Computed values

* free-standing (011)-oriented film of polar orthorhombic HfO₂ (Pmn21, 5 cation layers thick), indexed on a 3.4 × 5.1 × 3.8 Å cell, with 4 H2O taken up on each face per 43 Å² cell, faces named by its polarization as cut: r2SCAN+rVV10 (remark: not checked against measurements; the film left that phase as it relaxed, and what it became depends on the search) mean bond length in cation plane 1 from the P+ surface 2.130 Å, mean bond length in cation plane 2 from the P+ surface 2.119 Å, mean bond length in cation plane 3 from the P+ surface 2.120 Å, mean bond length in cation plane 4 from the P+ surface 2.120 Å, mean bond length in cation plane 5 from the P+ surface 2.128 Å
* Pca2_1 ZrO₂ (011) slab in vacuum (8 cation layers), polar axis along c, under +3% biaxial strain, 1 OH⁻ adsorbed on the positive surface and 1 H⁺ on the negative surface per 40 Å² cell: r2SCAN+rVV10 (remark: not checked against measurements) mean bond length in cation plane 1 from the P+ surface 2.102 Å, mean bond length in cation plane 2 from the P+ surface 2.166 Å, mean bond length in cation plane 3 from the P+ surface 2.163 Å, mean bond length in cation plane 4 from the P+ surface 2.156 Å, mean bond length in cation plane 5 from the P+ surface 2.151 Å, mean bond length in cation plane 6 from the P+ surface 2.150 Å
* Pca2_1 Hf₀.₅Zr₀.₅O₂ (111) slab in vacuum (5 cation layers), polar c axis, alternating Hf/Zr planes, 4 × (O → NH) per 45 Å² surface cell on each side: r2SCAN+rVV10 (remark: not checked against measurements) mean bond length in cation plane 1 from the P+ surface 2.147 Å, mean bond length in cation plane 2 from the P+ surface 2.134 Å, mean bond length in cation plane 3 from the P+ surface 2.131 Å, mean bond length in cation plane 4 from the P+ surface 2.135 Å, mean bond length in cation plane 5 from the P+ surface 2.161 Å